amorphous In-Ga-Zn-O (In:Ga:Zn = 2:1:2), O atom (bonded to 1 In, 1 Ga and 2 Zn; to 1 In and 2 Zn without the defect; 2.62 Å from the defect) at an O vacancy holding two H (charge 0; as two H on metals; the missing O was bonded to 2 In and 2 Zn; nearest metals In at 2.2 Å, In at 2.2 Å, Zn at 2.6 Å, Zn at 3.1 Å and In at 3.7 Å) by DFT (r2SCAN) (remark: not checked against measurements; a learned potential made the glass; with the core hole its sign may differ) → initial-state contribution to the O 1s binding energy shift from the average over O atoms in the defect-free film -0.19 eV, initial-state ΔBE(O 1s) vs. the same atom without the defect -0.09 eV
a-InGaZnO4 model prepared by cooling at 3 K/ps, O atom (bonded to 1 Ga and 3 Zn; 3.70 Å from the defect) at an O vacancy (charge 0; the missing O was bonded to 1 Ga and 2 Zn; nearest metals Zn at 1.5 Å, Ga at 1.7 Å, Zn at 1.9 Å, Zn at 3.2 Å and Zn at 3.5 Å) by DFT (r2SCAN) (remark: not checked against measurements; a learned potential made the glass; with the core hole its sign may differ) → initial-state contribution to the O 1s binding energy shift from the average over O atoms in the defect-free film 0.58 eV, initial-state ΔBE(O 1s) vs. the same atom without the defect -0.01 eV
amorphous ternary oxide containing indium and zinc in a mole ratio of 1 to 2, O atom (bonded to 3 Zn; to 1 In and 3 Zn without the defect; 2.94 Å from the defect) at an O vacancy holding one H (charge +1; as H on metal; the missing O was bonded to 1 In and 2 Zn; nearest metals Zn at 1.9 Å, In at 2.0 Å, Zn at 2.0 Å, In at 3.2 Å and Zn at 3.3 Å) by DFT (r2SCAN) (remark: not checked against measurements; a learned potential made the glass; without the cell's charged background, about 0.2 eV higher per unit of positive charge; with the core hole its sign may differ) → initial-state contribution to the O 1s binding energy shift from the average over O atoms in the defect-free film -0.43 eV, initial-state ΔBE(O 1s) vs. the same atom without the defect 0.12 eV
amorphous In-Ga-Zn-O (In:Ga:Zn = 1:3:2), O atom (bonded to 1 In, 1 Ga and 1 Zn; to 1 In, 1 Ga and 2 Zn without the defect; 2.53 Å from the defect) at an O vacancy holding one H (charge +1; as H on metal; the missing O was bonded to 2 In, 1 Ga and 1 Zn; nearest metals In at 2.1 Å, In at 2.2 Å, Ga at 2.2 Å, Zn at 2.6 Å and Zn at 3.6 Å) by DFT (r2SCAN) (remark: not checked against measurements; a learned potential made the glass; without the cell's charged background, about 0.2 eV higher per unit of positive charge; with the core hole its sign may differ) → initial-state contribution to the O 1s binding energy shift from the average over O atoms in the defect-free film -0.14 eV, initial-state ΔBE(O 1s) vs. the same atom without the defect 0.39 eV
amorphous ternary oxide containing indium and zinc in a mole ratio of 1 to 3, O atom (bonded to 4 Zn; 3.70 Å from the defect) at an O vacancy (charge +2; the missing O was bonded to 1 In and 3 Zn; nearest metals Zn at 1.7 Å, In at 2.0 Å, Zn at 2.6 Å, Zn at 3.1 Å and Zn at 3.2 Å) by DFT (r2SCAN) (remark: not checked against measurements; a learned potential made the glass; without the cell's charged background, about 0.2 eV higher per unit of positive charge; with the core hole its sign may differ) → initial-state contribution to the O 1s binding energy shift from the average over O atoms in the defect-free film -0.46 eV, initial-state ΔBE(O 1s) vs. the same atom without the defect -0.41 eV
amorphous In-Ga-Zn-O (In:Ga:Zn = 4:2:3), O atom (bonded to 3 In and 1 Ga; 3.44 Å from the defect) at interstitial H (charge +1; as a hydroxyl; nearest metals In at 2.6 Å, In at 2.6 Å, In at 2.7 Å, Ga at 2.8 Å and In at 3.0 Å) by DFT (r2SCAN) (remark: not checked against measurements; a learned potential made the glass; without the cell's charged background, about 0.2 eV higher per unit of positive charge; with the core hole its sign may differ) → initial-state contribution to the O 1s binding energy shift from the average over O atoms in the defect-free film 0.84 eV, initial-state ΔBE(O 1s) vs. the same atom without the defect 0.48 eV
amorphous In-Ga-Zn-O (In:Ga:Zn = 1:1:2), O atom (bonded to 2 In and 2 Zn; 2.77 Å from the defect) at interstitial H (charge +1; as a hydroxyl; nearest metals Zn at 2.5 Å, Zn at 2.6 Å, In at 2.7 Å, In at 2.8 Å and Ga at 2.9 Å) by DFT (r2SCAN) (remark: not checked against measurements; a learned potential made the glass; includes a lasting rearrangement of the glass; without the cell's charged background, about 0.2 eV higher per unit of positive charge; with the core hole its sign may differ) → initial-state contribution to the O 1s binding energy shift from the average over O atoms in the defect-free film 0.05 eV, initial-state ΔBE(O 1s) vs. the same atom without the defect 0.01 eV
amorphous ternary oxide containing indium and zinc in a mole ratio of 1 to 5, O atom (bonded to 4 Zn; 3.52 Å from the defect) at an O vacancy holding one H (charge +1; as H on metal; the missing O was bonded to 1 In and 3 Zn; nearest metals Zn at 1.9 Å, Zn at 2.0 Å, In at 2.4 Å, Zn at 2.8 Å and Zn at 3.1 Å) by DFT (r2SCAN) (remark: not checked against measurements; a learned potential made the glass; without the cell's charged background, about 0.2 eV higher per unit of positive charge; with the core hole its sign may differ) → initial-state contribution to the O 1s binding energy shift from the average over O atoms in the defect-free film 0.76 eV, initial-state ΔBE(O 1s) vs. the same atom without the defect 0.38 eV
amorphous ternary oxide containing indium and gallium in a mole ratio of 1 to 2, O atom (bonded to 2 In and 2 Ga; 3.71 Å from the defect) at interstitial H (charge +1; as a hydroxyl; nearest metals Ga at 2.4 Å, Ga at 2.4 Å, Ga at 2.7 Å, Ga at 2.8 Å and Ga at 3.0 Å) by DFT (r2SCAN) (remark: not checked against measurements; a learned potential made the glass; includes a lasting rearrangement of the glass; without the cell's charged background, about 0.2 eV higher per unit of positive charge; with the core hole its sign may differ) → initial-state contribution to the O 1s binding energy shift from the average over O atoms in the defect-free film 0.04 eV, initial-state ΔBE(O 1s) vs. the same atom without the defect 0.16 eV
amorphous In-Ga-Zn-O (In:Ga:Zn = 1:3:6), O atom (bonded to 1 In and 3 Zn; 3.31 Å from the defect) at an O vacancy holding one H (charge -1; as H on metal; the missing O was bonded to 2 In, 1 Ga and 1 Zn; nearest metals In at 2.0 Å, Zn at 2.0 Å, Ga at 2.5 Å, In at 2.6 Å and Zn at 3.1 Å) by DFT (r2SCAN) (remark: not checked against measurements; a learned potential made the glass; the structure isn't a minimum in HSE06; metals trap two of the electrons, and in HSE06 such forms are almost never as stable as charge +1; includes a lasting rearrangement of the glass; without the cell's charged background, about 0.2 eV higher per unit of positive charge; with the core hole its sign may differ) → initial-state contribution to the O 1s binding energy shift from the average over O atoms in the defect-free film -0.08 eV, initial-state ΔBE(O 1s) vs. the same atom without the defect 0.10 eV
amorphous In-Ga-Zn-O (In:Ga:Zn = 3:1:1), O atom (bonded to 4 In; 3.05 Å from the defect) at an O vacancy holding one H (charge +1; as H on metal; the missing O was bonded to 3 In; nearest metals In at 2.0 Å, In at 2.1 Å, In at 2.2 Å, In at 3.2 Å and Ga at 3.6 Å) by DFT (r2SCAN) (remark: not checked against measurements; a learned potential made the glass; without the cell's charged background, about 0.2 eV higher per unit of positive charge; with the core hole its sign may differ) → initial-state contribution to the O 1s binding energy shift from the average over O atoms in the defect-free film -0.01 eV, initial-state ΔBE(O 1s) vs. the same atom without the defect 0.08 eV
amorphous In-Ga-Zn-O (In:Ga:Zn = 2:1:3), O atom (neighbours Zn at 1.96 Å (which has 4 O), Zn at 1.98 Å (4 O), In at 2.08 Å (5 O), In at 2.51 Å (6 O)), quenched structure 2, no defects by DFT (r2SCAN) (remark: not checked against measurements; a learned potential made the glass) → initial-state contribution to the O 1s binding energy shift from the average over O atoms in the defect-free film -0.06 eV